Calculated properties

formula, symmetry, functional, remark, energy of mixing from NaCl and LiCl in the Fm-3m structure [meV/atom]
tetragonal Cl2 Li1 Na1, "P4/mmm, No. 123", DFT-r2SCAN, doubtful: the cell and its end members may not have kept one structure, 34.89